- Al4P2AsSb (space group Pmm2, no. 25): r2SCAN (remark: doubtful: it includes the strain energy of another functional's geometry) ΔHf -0.56 eV/atom
- Cu2SrTe2 (space group P-3m1, no. 164): SevenNet-l3i5 (machine-learned potential) ΔHf -0.67 eV/atom
- Al8NiCo3 (space group Pm-3m, no. 221): HSE06 ΔHf -0.18 eV/atom
- KPN2 (space group Fd-3m, no. 227): rVV10 ΔHf -0.53 eV/atom
- Al3RhNiNb (space group I4/mmm, no. 139): PET-OMat-S (machine-learned potential) ΔHf -0.66 eV/atom
- Sn2AlMgBa (space group I-4m2, no. 119): r2SCAN ΔHf -0.45 eV/atom
- Sc3SiC (space group Pm-3m): HSE06 (remark: doubtful: it includes the strain energy of another functional's geometry) ΔHf -0.79 eV/atom
- NbRuP (space group F-43m): rSCAN ΔHf -0.71 eV/atom
- TlCsGeCl5Br (space group Imm2, no. 44): rSCAN (remark: doubtful: it includes the strain energy of another functional's geometry) ΔHf -1.33 eV/atom
- Mg6AgGa2 (space group P-62m): MS-B86bl ΔHf -0.17 eV/atom
- W3Si5Ge (space group C2, no. 5): SG4 ΔHf -0.38 eV/atom
- CuHf4GeN2 (space group P-6m2, no. 187): WC (remark: doubtful: it includes the strain energy of another functional's geometry) ΔHf -1.08 eV/atom